DFT results

* HfSiO₄/Si(001) heterojunction, interface 2, the lower (001) face of Si against HfSiO4: TASK (remark: one small model of the interface; the same calculation in HSE06 missed its lab check) valence band discontinuity, E_v(Si) − E_v(amorphous HfSiO₄) 3.09 eV, CBO, CBM of a-HfSiO₄ minus CBM of Si 1.62 eV